Simulation summary

Al2Ga2O8Si (No. 12); DFT-PBEsol; lattice parameter a 12.00 angstrom; lattice parameter b 2.894 angstrom; unit-cell parameter c 9.187 angstrom; theoretical density 4.491 g cm⁻³; mean distance to the closest neighbouring atom 1.816 angstrom; lattice parameter β (conventional cell) 125.9 deg
BFe (No. 63), Cr_Fe defect, 25% Cr doping; DFT-PBE; average DOS within approximately ±0.4 eV of the Fermi level 0.699 states/eV per atom; spin polarization P close to the Fermi level -13.19 %; total spin moment per cell 4.872 Bohr magnetons; largest local magnetic moment (spin contribution) 1.501 Bohr magnetons
MgO6Sn2Zn (No. 146), neutral V_Zn defect, 40-atom supercell; DFT-PBEsol; total spin moment per cell 2 Bohr magnetons; largest local magnetic moment (spin contribution) 0.207 Bohr magnetons
PtS2 (P-3m1), sheet, 4 layers; DFT (LDA); ionization potential (IP) 5.34 eV
ordered InBr0.5I0.5 (No. 12); PET-OMat-S (machine-learned potential); compression modulus 11 GPa
wurtzite AlP(11-20) surface (No. 186), 9.6 Å thick; AM05; ionization potential (IP) 5.62 eV
ordered Ga0.5Al0.5As, (11-20) thin film, ~8 Å slab cut parallel to the {110} planes of the cubic parent structure; DFT-PBEsol; theoretical energy band gap 1.00 eV
BiO3Ru(11-20) surface (No. 161), 5.8 Å thick; DFT-PBE; average DOS within approximately ±0.2 eV of the Fermi level 0.669 states/eV per atom
GeO8SiSn2 (No. 35), neutral V_O defect (site 3 of 4), 24-atom supercell; DFT-PBE; average displacement of first-nearest-neighbor atoms away from the defect site -0.045 angstrom; maximum host-atom displacement 0.313 angstrom
Mo2NbS8Ta (No. 187), neutral Ta_Mo defect, 36-atom cell, chemical potentials of the pure elements; MACE-MPA-0 (machine-learned potential) (remark: doubtful: it includes the strain energy of another functional's geometry); energy of formation -0.62 eV
C (No. 69), N_C defect, site fraction 1/48; DFT (LDA) (remark: doubtful); total spin moment per cell 0.215 Bohr magnetons; largest local magnetic moment (spin contribution) 0.025 Bohr magnetons
Ti, (111) thin film, about 14 Å thick, with molybdenum in place of the outermost titanium; DFT-PBE; WF 4.79 eV
rock-salt HfC (Fm-3m), (001) surface, 11.5 Å film; DFT-PBEsol; mean distance to the closest neighbouring atom 2.258 angstrom; film thickness (nucleus to nucleus) 9.235 angstrom; closest atom–atom distance 2.206 angstrom
Na2O3Zn2 (No. 96), N_O defect (4-fold site), site fraction 1/12; PBEsol+D3(BJ) (remark: doubtful: differences from other cells or methods may come from unequal k-meshes, smearings or other settings); largest local magnetic moment (spin contribution) 0.779 Bohr magnetons
ordered Hf0.5Zr0.5N (No. 164), neutral V_N defect (next to 3 Hf and 3 Zr), 32-atom cell, chemical potentials of the pure elements; SevenNet-l3i5 (machine-learned potential); energy of formation 3.26 eV
Pb4S4SeSn4Te3 (No. 160); PET-OMat-S (machine-learned potential); ΔEf -0.42 eV/atom